| Crystal | Symmetry | Case | Theory | Remark | Result |
|---|---|---|---|---|---|
| InSiTe3 | P-31m | Sn substituting for In, 1 in 6 | optB88-vdW | - | calculated HOMO-LUMO gap 0.000 eV |
| Cd2SeTe | I-42d | S substituting for Te, 1 in 8 | DFT (PBEsol) | - | calculated HOMO-LUMO gap 0.508 eV |
| trirutile Ta2VO6 | - | Te substituting for Ta, 12.5% Te | HSE06 hybrid DFT | not the ground state | calculated HOMO-LUMO gap 1.145 eV; net spin magnetic moment per cell 11 Bohr magnetons; maximum atom-resolved spin moment 2.362 Bohr magnetons |
| AcCd2BiO6 | R3 | N substituting for O (site 1 of 2), 1 in 18 | HSE06 hybrid DFT | - | calculated HOMO-LUMO gap 1.785 eV; net spin magnetic moment per cell 1 Bohr magnetons; maximum atom-resolved spin moment 0.797 Bohr magnetons |
| In4NP2As | Pm | neutral vacant In site (site 1 of 4), 32-atom cell | DFT-LDA | - | calculated HOMO-LUMO gap 0.000 eV |
| Y4CSn2 | I4/mmm | neutral vacant Sn site, 35-atom cell | HSE06 hybrid DFT | - | calculated HOMO-LUMO gap 0.000 eV |
| Ga3Al3P4As2 | P3m1 | neutral As-on-Al antisite (site 1 of 3), 48-atom cell | TM | - | calculated HOMO-LUMO gap 0.087 eV |
| Cu2SiS3 | Cmc21 | Cd substituting for Cu, 1 in 12 | CAM-B3LYP | - | calculated HOMO-LUMO gap 3.714 eV; net spin magnetic moment per cell 1 Bohr magnetons; maximum atom-resolved spin moment 0.204 Bohr magnetons |
| HgZn3Se4 | P3m1 | Ag substituting for Hg, 1 in 4 | HSE06 hybrid DFT | - | calculated HOMO-LUMO gap 0.000 eV |
| cubic gallium(III) antimonide | - | - | AM05 | - | calculated HOMO-LUMO gap 0.046 eV |
| YAsS | Pnma | N substituting for S, 1 in 16 | r2SCAN+D3(BJ) | - | calculated HOMO-LUMO gap 0.000 eV |
| K2TaNbO6 | Cm | Ti substituting for Nb, 1 in 4 | DD-PBE0 | - | calculated HOMO-LUMO gap 0.000 eV; maximum atom-resolved spin moment 0.106 Bohr magnetons |